First-principles data

Task: estimate the r2SCAN ΔSCF on r2SCAN+rVV10 geometries result for a C atom (bonded to 3 C and Sr; one of 10 alike) of intact adsorbed Sr(C5Me5)2 on low-cristobalite SiO₂ (101) facet terminated by single silanols at 4.9/nm² (coverage = 0.61/nm2) (remark: its lab check passed, but had no case like this; at best metastable, as a reacted form is lower).
Answer: C 1s core ionization energy (relative to the vacuum level of the surface with no adsorbate, calibrated using one experimental peak) 288.11 eV

Task: estimate the r2SCAN ΔSCF on r2SCAN+rVV10 geometries result for a C atom (bonded to 3 H and In, and to Hf of the surface) of intact adsorbed InMe3 on amorphous HfO₂ surface with F at an areal density of 6.7 atoms/nm² (coverage = 0.84/nm2) (remark: its lab check passed, but had no case like this; one small patch, and a learned potential made the glass; the surface is metastable, as it has a lower form).
Answer: C 1s core ionization energy (relative to the vacuum level of the surface with no adsorbate, calibrated using one experimental peak) 289.22 eV

Task: estimate the r2SCAN ΔSCF on r2SCAN+rVV10 geometries result for a C atom (in C7H11NZr; bonded to 3 H and N; one of 2 alike) of the adsorbed product of the step O-H* + O-Zr(C5H5)(NMe2)2* → (O)2Zr(C5H5)(NMe2)* + HNMe2 (earlier: ZrCp(NMe2)3 binds at O-H and loses NMe2 as HNMe2) on hydroxylated α-Al2O3(0001), with 15.3 bridging OH per nm² (coverage 0.73 per nm²) (remark: its lab check passed, but had no case like this; the product may have lower forms).
Answer: C 1s core ionization energy (relative to the vacuum level of the surface with no adsorbate, calibrated using one experimental peak) 289.46 eV